DFT-r2SCAN gives CaLiN in Pnma, #62 a calculated band gap of 1.91 eV.

DFT-r2SCAN gives half-Heusler BiRhTi (remark: without LO-TO splitting) a top zone-centre optical mode of 208 1/cm.

DFT-HSE06 gives the inner-shell 3d5/2 electrons of Se atoms in chalcopyrite AlCuSe₂ a core-level binding energy referenced to the VBM of 53.33 eV.

DFT-r2SCAN predicts that CaIrO₆Sn in P3̄1c, #163 (at 600 K) has a phonon thermal conductivity (κph) of 3.6 W/m·K, a phonon thermal conductivity of the isotopically pure crystal of 3.6 W/m·K, a lattice thermal conductivity κL for 100 nm grains of 2.9 W/m·K, a phonon thermal diffusivity of 1.2 mm²/s, a constant-volume heat capacity of 2.88 MJ/(m³ K) and a heat-capacity-weighted anharmonic linewidth (% of frequency) of 3.2.

DFT-r2SCAN gives MgO2 in Pa-3 a phonon cutoff frequency of 909 1/cm, a phonon band centre of 425 1/cm, a first-moment Debye temperature of 815 K, a largest frequency gap in the phonon band structure of 304 1/cm, a zero-point energy (ZPE) of 79.0 meV atom⁻¹ and a heat capacity per unit mass at constant volume and 298 K of 0.946 J/g·K.

r2SCAN+SOC gives Ag₂BaO₄ in I4₁/a, #88 (remark: The undoped crystal's own electrons and holes change the coefficient by 10 μV/K or more up to 10¹⁹ per cm³ at 900 K, and the second set's often at heavier doping and lower temperature too. Those values hang on the gap, and on giving electrons and holes the same relaxation time. r2SCAN usually makes a gap too narrow. HSE06 gives these bands a gap of 2.45 eV; The holes are so heavy that they may hop rather than move in bands, which the calculation assumes) a Seebeck coefficient at zero doping and T = 600 K of 259 uV/K and a Seebeck coefficient at zero doping and T = 900 K of 149 uV/K.

r2SCAN+SOC gives free carriers (electrons) in Ge₃S₂Se in P2₁/m, #11 (remark: The undoped crystal's own electrons and holes change the coefficient by 10 μV/K or more up to 10¹⁹ per cm³ at 900 K, and the second set's often at heavier doping and lower temperature too. Those values hang on the gap, and on giving electrons and holes the same relaxation time. r2SCAN usually makes a gap too narrow. HSE06 gives these bands a gap of 0.88 eV) a S at carrier concentration 1e+18 cm⁻³ and T = 900 K of -307 uV/K, a S at carrier concentration 1e+19 cm⁻³ and T = 900 K of -406 uV/K, a S at carrier concentration 1e+20 cm⁻³ and T = 900 K of -252 uV/K and a S at carrier concentration 1e+21 cm⁻³ and T = 900 K of -133 uV/K.

DFT-r2SCAN predicts that CSbSc₃ in Pm3̄m, #221 (remark: has imaginary modes; without LO-TO splitting) has a top zone-centre optical mode of 507 1/cm.

HSE06+SOC gives holes in Ca₂SSe in P4/nmm, #129 a S at carrier concentration 1e+18 cm⁻³ and T = 300 K of 451 uV/K, a S at carrier concentration 1e+19 cm⁻³ and T = 300 K of 262 uV/K, a S at carrier concentration 1e+20 cm⁻³ and T = 300 K of 117 uV/K and a S at carrier concentration 1e+21 cm⁻³ and T = 300 K of 30 uV/K.

r2SCAN+SOC gives electrons in CdSnSbP in Cc (remark: The undoped crystal's own electrons and holes change the coefficient by 10 μV/K or more up to 10¹⁸ per cm³ at 600 K and up to 10¹⁸ at 900 K, and the second set's often at heavier doping and lower temperature too. Those values hang on the gap, and on giving electrons and holes the same relaxation time. r2SCAN usually makes a gap too narrow. HSE06 gives these bands a gap of 0.56 eV) a maximum S²σ/τ at 300 K of 1.2 ×10¹⁰ W/(m K² s), a maximum S²σ/τ at 600 K of 9.3 ×10¹⁰ W/(m K² s) and a maximum S²σ/τ at 900 K of 29 ×10¹⁰ W/(m K² s).

DFT-r2SCAN gives AsMgO₅V in P2₁2₁2₁, #19 a volume of 12.7 Å³ per atom.

PBEsol+SOC gives Au₂Y in I4/mmm, #139 a plasma energy ħω_p of 4.7 eV, a root-mean-square Fermi velocity of 0.69 ×10⁶ m/s, a ħω_ln of 9.7 meV, a ħω̄_2 of 13 meV, a λ⟨(ħω)²⟩ of 35 meV² and a phonon energy at 50% of the integrated e-ph coupling strength λ of 8.7 meV.

r2SCAN+rVV10 and r2SCAN gives AsGa₃Se₂Te in Cm, #8 (remark: signs depend on the cell's orientation) a piezoelectric coefficient d11 of 1.2 pC/N, a piezoelectric coefficient d12 of 0.4 pC/N, a piezoelectric coefficient d13 of 0.6 pC/N, a piezoelectric coefficient d15 of 6.4 pC/N, a piezoelectric coefficient d24 of 3.7 pC/N and a piezoelectric coefficient d26 of 5.5 pC/N.

r2SCAN+SOC predicts that CuKS₄Y₂ in Cmcm, #63 (remark: The undoped crystal's own electrons and holes change the coefficient by 10 μV/K or more up to 10¹⁸ per cm³ at 900 K, and the second set's often at heavier doping and lower temperature too. Those values hang on the gap, and on giving electrons and holes the same relaxation time. r2SCAN usually makes a gap too narrow. HSE06 gives these bands a gap of 1.94 eV) has an undoped conductivity σ along lattice vector a divided by scattering time τ at 600 K of 0.00015 ×10¹⁸ per Ω m s, an undoped conductivity σ along lattice vector a divided by scattering time τ at 900 K of 0.013 ×10¹⁸ per Ω m s, a σbb/τ at zero doping and T = 600 K of 3.5e-05 ×10¹⁸ per Ω m s, a σbb/τ at zero doping and T = 900 K of 0.0032 ×10¹⁸ per Ω m s, an intrinsic σ/τ along c at 600 K of 2.3e-05 ×10¹⁸ per Ω m s and an intrinsic σ/τ along c at 900 K of 0.0015 ×10¹⁸ per Ω m s.

r2SCAN+U predicts that ClFeO₃Sr₂ in P4/nmm, #129 (at 300 K) has a 50% thermal conductivity accumulation frequency of 72 1/cm and a 90% thermal conductivity accumulation frequency of 310 1/cm.

r2SCAN+SOC gives ScNbPt2Sn2 in Pmn21 (remark: The undoped crystal's own electrons and holes change the coefficient by 10 μV/K or more up to 10¹⁸ per cm³ at 600 K and up to 10¹⁹ at 900 K, and the second set's often at heavier doping and lower temperature too. Those values, of which some even have their sign reversed, hang on the gap, and on giving electrons and holes the same relaxation time. HSE06 gives these bands a gap of 0.88 eV) a Seebeck tensor component Scc at 300 K without doping of -502 uV/K, a Seebeck tensor component Scc at 600 K without doping of -275 uV/K and a Seebeck tensor component Scc at 900 K without doping of -198 uV/K.

HSE06+SOC gives free carriers (electrons) in P₂S₇ in P1̄, #2 a S at carrier concentration 1e+18 cm⁻³ and T = 900 K of -712 uV/K, a S at carrier concentration 1e+19 cm⁻³ and T = 900 K of -514 uV/K, a S at carrier concentration 1e+20 cm⁻³ and T = 900 K of -317 uV/K and a S at carrier concentration 1e+21 cm⁻³ and T = 900 K of -136 uV/K.

HSE06+SOC gives electrons in ZrNb3O6 in R-3 a S at carrier concentration 1e+18 cm⁻³ and T = 300 K of -713 uV/K, a S at carrier concentration 1e+19 cm⁻³ and T = 300 K of -515 uV/K, a S at carrier concentration 1e+20 cm⁻³ and T = 300 K of -317 uV/K and a S at carrier concentration 1e+21 cm⁻³ and T = 300 K of -123 uV/K.

r2SCAN+SOC predicts that holes in Cu2ZnSiTe2S2 in C2 (remark: The undoped crystal's own electrons and holes change the coefficient by 10 μV/K or more up to 10¹⁸ per cm³ at 900 K, and the second set's often at heavier doping and lower temperature too. Those values hang on the gap, and on giving electrons and holes the same relaxation time. r2SCAN usually makes a gap too narrow. HSE06 gives these bands a gap of 1.66 eV) has a max. power factor/τ (Seebeck magnitude ≥ 100 μV/K, T = 300 K) of 17 ×10¹⁰ W/(m K² s).

r2SCAN+U gives O₂₀VZr₉ in P1, #1 a V–O nearest-neighbor distance of 1.84 Å and a Zr–O nearest-neighbor distance of 1.98 Å.

HSE06+SOC predicts that free carriers (electrons) in F₈Sb₂Zn in C2/m, #12 has a S at carrier concentration 1e+18 cm⁻³ and T = 600 K of -723 uV/K, a S at carrier concentration 1e+19 cm⁻³ and T = 600 K of -525 uV/K, a S at carrier concentration 1e+20 cm⁻³ and T = 600 K of -330 uV/K and a S at carrier concentration 1e+21 cm⁻³ and T = 600 K of -154 uV/K.

DFT-r2SCAN predicts that PdPt₂Zn₃ in P4/mmm, #123 has a plasma energy ħω_p of 7.3 eV, a root-mean-square Fermi velocity of 1.18 ×10⁶ m/s, a ħω_ln of 12 meV, a ħω̄_2 of 15 meV, a λ⟨(ħω)²⟩ of 37 meV² and a phonon energy at 50% of the integrated e-ph coupling strength λ of 12 meV.

r2SCAN+rVV10 predicts that MoSeS in P-6m2 has a dω/dP of the highest-frequency phonon of 2.7 cm-1/GPa, a Gruneisen parameter of the highest phonon mode of 0.23, a minimum phonon Gruneisen parameter with a low-frequency cutoff of 50 cm-1 of 0.19 and a bulk modulus of elasticity of 40 GPa.

r2SCAN+SOC predicts that free carriers (electrons) in InSSb in Cm, #8 (remark: The undoped crystal's own electrons and holes change the coefficient by 10 μV/K or more up to 10¹⁸ per cm³ at 900 K, and the second set's often at heavier doping and lower temperature too. Those values hang on the gap, and on giving electrons and holes the same relaxation time. r2SCAN usually makes a gap too narrow. HSE06 gives these bands a gap of 1.22 eV) has a S at carrier concentration 1e+18 cm⁻³ and T = 900 K of -538 uV/K, a S at carrier concentration 1e+19 cm⁻³ and T = 900 K of -372 uV/K, a S at carrier concentration 1e+20 cm⁻³ and T = 900 K of -206 uV/K and a S at carrier concentration 1e+21 cm⁻³ and T = 900 K of -98 uV/K.